Simulation summary

With r2SCAN+rVV10, we obtain for Ba9As4S15 [R3m] an average Bader volume per Ba atom of 27.2 Å³, an average Bader volume per As atom of 22.9 Å³ and an average Bader volume per S atom of 32.7 Å³.

With r²SCAN, we obtain for Zr$_{2}$CBi [R3m, No. 160] an average Bader volume per Zr atom of 14.6 Å³, an average Bader volume per C atom of 15.5 Å³ and an average Bader volume per Bi atom of 30.4 Å³.

With r2SCAN+rVV10, we obtain for K$_{2}$CaYbSb$_{2}$ [P$\bar{4}$m2, No. 115] an average Bader volume per K atom of 26.7 Å³, an average Bader volume per Ca atom of 16.4 Å³, an average Bader volume per Yb atom of 21.9 Å³ and an average Bader volume per Sb atom of 67.8 Å³.

With r²SCAN, we obtain for Na$_{5}$Er$_{4}$Si$_{4}$O$_{16}$F [I$\bar{4}$, No. 82] an average Bader volume per Na atom of 8.3 Å³, an average Bader volume per Er atom of 12.1 Å³, an average Bader volume per Si atom of 2.7 Å³, an average Bader volume per O atom of 15.0 Å³ and an average Bader volume per F atom of 11.3 Å³.

With r²SCAN, we obtain for Pb$_{12}$Ta$_{9}$O$_{20}$F$_{29}$ [I4/m, No. 87] an average Bader volume per Pb atom of 20.5 Å³, an average Bader volume per Ta atom of 9.1 Å³, an average Bader volume per O atom of 15.5 Å³ and an average Bader volume per F atom of 12.9 Å³.

With r²SCAN, we obtain for Al$_{2}$GaInS$_{6}$ [C2/c, #15] an average Bader volume per In atom of 16.5 Å³, an average Bader volume per Ga atom of 12.9 Å³, an average Bader volume per Al atom of 5.3 Å³ and an average Bader volume per S atom of 32.0 Å³.

With r2SCAN+U, we obtain for Mn$_{2}$NbV$_{3}$O$_{12}$ [Pm, No. 6] an average Bader volume per Mn atom of 10.1 Å³, an average Bader volume per Nb atom of 9.5 Å³, an average Bader volume per V atom of 6.6 Å³ and an average Bader volume per O atom of 13.3 Å³.

With r2SCAN+U, we obtain for CrSn$_{2}$F$_{11}$ [Iba2, No. 45] an average Bader volume per Cr atom of 7.9 Å³, an average Bader volume per Sn atom of 9.0 Å³ and an average Bader volume per F atom of 12.6 Å³.

With r²SCAN, we obtain for Ag$_{5}$ZnF$_{8}$ [I$\bar{4}$, No. 82] an average Bader volume per Ag atom of 16.3 Å³, an average Bader volume per Zn atom of 9.0 Å³ and an average Bader volume per F atom of 11.4 Å³.

With r²SCAN, we obtain for La$_{8}$Si$_{5}$Sb [I$\bar{4}$, No. 82] an average Bader volume per La atom of 24.9 Å³, an average Bader volume per Si atom of 35.4 Å³ and an average Bader volume per Sb atom of 40.6 Å³.

Calculations on Sr$_{2}$AgAu$_{7}$ [P$\bar{4}$m2, No. 115] with r²SCAN yield an average Bader volume per Sr atom of 18.8 Å³, an average Bader volume per Ag atom of 19.4 Å³ and an average Bader volume per Au atom of 24.1 Å³.

With r2SCAN+rVV10, we obtain for Sr4SbAs [P4/mmm] an average Bader volume per Sr atom of 24.2 Å³, an average Bader volume per Sb atom of 66.8 Å³ and an average Bader volume per As atom of 54.9 Å³.

Calculations on Cu2Fe3Sb(PO4)6 [P1] with r2SCAN+U yield an average Bader volume per Cu atom of 10.6 Å³, an average Bader volume per Fe atom of 7.5 Å³, an average Bader volume per Sb atom of 8.7 Å³, an average Bader volume per P atom of 2.8 Å³ and an average Bader volume per O atom of 15.1 Å³.

With r²SCAN, we obtain for sodium europium double molybdate (NaEuMo$_{2}$O$_{8}$) [I$\bar{4}$, No. 82] an average Bader volume per Na atom of 8.1 Å³, an average Bader volume per Eu atom of 14.7 Å³, an average Bader volume per Mo atom of 9.7 Å³ and an average Bader volume per O atom of 14.2 Å³.

With r²SCAN, we obtain for YIrPO [P4/nmm, No. 129] an average Bader volume per Y atom of 13.2 Å³, an average Bader volume per Ir atom of 18.6 Å³, an average Bader volume per P atom of 17.7 Å³ and an average Bader volume per O atom of 12.8 Å³.

Calculations on Ga$_{2}$SnI$_{8}$ [C2/m, No. 12] with r2SCAN+rVV10 yield an average Bader volume per Ga atom of 15.4 Å³, an average Bader volume per Sn atom of 25.2 Å³ and an average Bader volume per I atom of 51.9 Å³.

Calculations on CaO2 [Cmcm] with r²SCAN yield an average Bader volume per Ca atom of 12.0 Å³ and an average Bader volume per O atom of 15.0 Å³.

With r2SCAN+rVV10, we obtain for Cs$_{2}$Rb$_{3}$LiI$_{6}$ [C2/m, No. 12] an average Bader volume per Cs atom of 40.7 Å³, an average Bader volume per Rb atom of 31.4 Å³, an average Bader volume per Li atom of 5.3 Å³ and an average Bader volume per I atom of 63.0 Å³.

With r²SCAN, we obtain for Co$_{3}$FeN$_{4}$ [I$\bar{4}$2m, No. 121] an average Bader volume per Co atom of 9.1 Å³, an average Bader volume per Fe atom of 8.4 Å³ and an average Bader volume per N atom of 10.1 Å³.

With r²SCAN, we obtain for SrTe3O8 [C2/c] an average Bader volume per Sr atom of 16.5 Å³, an average Bader volume per Te atom of 14.4 Å³ and an average Bader volume per O atom of 14.3 Å³.

Calculations on Na$_{2}$MgThS$_{4}$ [P2/m, No. 10] with r²SCAN yield an average Bader volume per Na atom of 9.4 Å³, an average Bader volume per Mg atom of 6.2 Å³, an average Bader volume per Th atom of 20.3 Å³ and an average Bader volume per S atom of 33.8 Å³.

Calculations on Ca2RhIrO6 [C2/m] with r²SCAN yield an average Bader volume per Ca atom of 10.7 Å³, an average Bader volume per Rh atom of 11.3 Å³, an average Bader volume per Ir atom of 12.0 Å³ and an average Bader volume per O atom of 11.2 Å³.

With r2SCAN+rVV10, we obtain for PuSe$_{2}$IBr [P$\bar{1}$, No. 2] an average Bader volume per Pu atom of 19.6 Å³, an average Bader volume per Se atom of 31.3 Å³, an average Bader volume per I atom of 45.3 Å³ and an average Bader volume per Br atom of 35.6 Å³.

Calculations on Y$_{2}$FeCoSi$_{2}$ [P$\bar{4}$m2, No. 115] with r²SCAN yield an average Bader volume per Y atom of 16.8 Å³, an average Bader volume per Fe atom of 13.7 Å³, an average Bader volume per Co atom of 13.9 Å³ and an average Bader volume per Si atom of 22.4 Å³.